shorted FeCAP made of (001)-oriented Pca21 Hf0.5Zr0.5O2 and (111)-oriented, titanium-terminated TiN electrodes, 8 cation planes thick, ordered alloy, rock-salt TiN strained to fit the film, abrupt single-domain model, polarization counted from cubic fluorite, with Mo in place of the metal of the electrode's first plane at its top interface, at the bottom electrode
functional: r²SCAN+rVV10
remark: this method missed its lab check; includes any change in the interface's bonding
n-type Schottky barrier for P away from the electrode relative to P toward it: 0.59 eV
effective screening length of the metal–ferroelectric interface: 0.049 angstrom

short-circuited Mo(110)/Hf0.5Zr0.5O2(001)/Mo(110) capacitor with a polar Pca2_1 film, 8 cation planes thick, ordered alloy, bcc Mo strained to fit the film, abrupt single-domain model, polarization counted from cubic fluorite, with 1/6 O removed for each outermost cation at its top interface, at the top electrode
functional: PBEsol on r²SCAN+rVV10 geometries
remark: the same calculation in r2SCAN+rVV10 missed its lab check; includes any change in the interface's bonding
n-type Schottky barrier for P away from the electrode relative to P toward it: 0.00 eV